Task: estimate the r²SCAN result for a Ga atom (with a share of the trapped electrons; neighbours O at 1.87, 1.92 and 1.93 Å; nearest metal Ga at 2.64 Å; 1.58 Å from the defect) at an O vacancy (charge 0; the missing O was bonded to 3 Ga; nearest metals Ga at 1.6 Å, Ga at 1.7 Å, Ga at 2.4 Å, Zn at 3.0 Å and Zn at 3.4 Å) in gallium zinc oxide (amorphous, 1 Ga per 1 Zn) (remark: such values missed their lab check; a learned potential made the glass).
Answer: NQCC C_Q for Ga-71 -13.7 MHz and quadrupolar asymmetry 0.63

Task: estimate the r²SCAN result for a Ga atom (bonded to 4 O at 1.83 to 1.89 Å) in a-In–Ga–Zn–O with cation ratio In:Ga:Zn = 1:2:1 (quenched sample no. 7, free of defects) (remark: such values missed their lab check; a learned potential made the glass).
Answer: NQCC C_Q for Ga-71 9.0 MHz and quadrupolar asymmetry 0.71